First-principles data

With r2SCAN+U, we obtain for monoclinic NaAlW2O8 (C2/c) a shear modulus μ of 24 GPa and a tensile modulus of 61 GPa. With r2SCAN+U, we obtain for rhombohedral Tm3CrO6 (R-3) a shear modulus μ of 75 GPa and a tensile modulus of 196 GPa.